Calculated properties

monoclinic HfO<sub>2</sub> [P2<sub>1</sub>/c], +3% shear strain between [100] and [010] / DFT-r2SCAN / static k value: 18 [observed: unstrained HfO2 (monoclinic, P21/c): static permittivity 17]